DFT results

crystal  space group  system  functional  remark  result
monoclinic HfO2  P21/c  F on O's site next to S on O's site, charge 0, spin 1/2, on the O site with 3 Hf at a mean 2.08 Å and the O site with 3 Hf at a mean 2.08 Å, about C1 symmetry, nucleus: Hf with 5 O at 2.12 to 2.20 Å, 1 F at 2.30 Å and 1 S at 2.40 Å, with the most spin  r2SCAN on HSE06 geometries  this charge is never the stable one  integrated spin magnetization in the atom's Voronoi volume 0.330 electrons
clean m-WO3(001)  -  etch step SF6(g) → F (on 1 W) + SF5 (on 1 O) (SF6 breaking its S-F bond), lateral cell area of 1.08 nm²  r2SCAN+rVV10  -  transition-state Bader charge of the reacting W atom 3.24 e; transition-state Bader charge of the reacting O atom -0.91 e; transition-state Bader charge of the reacting S atom 4.15 e; transition-state Bader charge of the reacting F atom -0.72 e